When H interstitial close to the Ge(001)/GeO₂ interface (0.8 Å into the amorphous GeO2 from interface 1, bonded to 1 O at charge +1, bonded to 1 O at charge -1) is calculated with TASK (remark: one site in one model; one charge is only metastable; the H stays a proton, with its electrons on the stack's own atoms; the same calculation in HSE06 missed its lab check), the +1/0 trap level above the germanium valence band edge is 0.77 eV. We ran r2SCAN on a Ge dangling bond (backed by two Ge and one O) with B in place of the Ge near the interface of Al2O3 on Ge(001) (0.8 Å into the Ge from interface 1, the upper (001) face of Ge against Al2O3) (remark: one site in one model; the defect moves or rebonds away from this site; the same calculation in HSE06 missed its lab check) and found that its 0/-1 trap level above the germanium valence band edge is 0.14 eV. When Ge dangling bond back-bonded to two Ge and one O near the HfO₂/Ge(001) interface (0.3 Å into the Ge from interface 2, the lower (001) face of Ge against HfO2) is calculated with HSE06 (remark: one site in one model; this method failed its lab check on Si and SiC), the 0/-1 trap level above the germanium valence band edge is 0.03 eV, the (0/-1) charge transition level below the CBM of Ge is 0.64 eV, the E_t − E_v (0/-1), a-HfO₂ is 1.82 eV and the (0/-1) charge transition level below the CBM of amorphous HfO₂ is 3.73 eV.